Computed values

At the r2SCAN meta-GGA level, rhombohedral Y-Sc-Mg-In compound YSc2MgIn4 (R-3m) shows a worst-axis resistivity scaling figure of merit ρ0 × λ of 18.0 ×10⁻¹⁶ Ω m². According to r2SCAN+U shifted to the HSE06 gap, hexagonal Li2Cr3NbO8 (lithium chromium niobium oxide) (P63mc) has a direct-transition absorption onset at α = 1 × 10⁴ cm⁻¹ of 3.56 eV, a calculated absorption edge offset above Eg of 0.06 eV, a direct-transition absorption onset at α = 10 × 10⁴ cm⁻¹ of 4.04 eV, a linear absorption coefficient (direct transitions, 589 nm) of 0.00 per μm and a limiting efficiency of a 0.5-micrometre-thick solar cell based on the direct absorption spectrum of 0.9 %.